Calculated properties

one H substituting for O in amorphous In-Sn-Zn oxide (In:Sn:Zn = 3:1:2), averaged across sites by r2SCAN (remark: a learned potential made the glass; not checked against measurements) -> ΔEr per H, empty vacancy (charge +2) + H₂(g) → filled vacancy (charge +1), Fermi level at the conduction-band minimum, negative = exothermic 0.15 eV
beta-Ga₂O₃ (space group C2/m), complex of an oxygen-site vacancy and gallium-site lithium (V(O)–Li(Ga)), CN(Ga site) = 6 O at 2.00 Å on average, CN(O site) = 3 Ga at 1.87 Å on average, total moment 1 μ_B in the -1 charge state and 0 μ_B in the -2 charge state, using the metastable structure of the -1 charge state by HISS (remark: one charge is never the lowest (negative U); the host also self-traps holes; such values missed their lab check) -> PL band width W(0 K) for hole capture by the -2 state 0.55 eV
near-interfacial V_O in an amorphous La₂O₃/SiO₂ bilayer, both layers amorphous, 0.3 Å into the amorphous SiO2 from interface 1, total charge +2, reaction: H in the O vacancy + H on a nearby anion → the vacancy + H2 by HISS (remark: one path at one site in one model; the H2 is bound to the site; a doubtful saddle; no saddle lies above both ends; the reactants have a lower arrangement; not checked against measurements) -> activation energy of the forward reaction 1.93 eV
SiF₂ bound to the Si-terminated (210) face of HfSi (unit cell with b < c < a) by rev-vdW-DF2 -> ΔE_ZPE,ads 0.04 eV, net Bader charge of the adsorbate -0.50 e, adsorption-induced work function change at a coverage of one adsorbate per 1.07 nm² 0.35 eV, wavenumber of the stiffest harmonic adsorbate mode 831 1/cm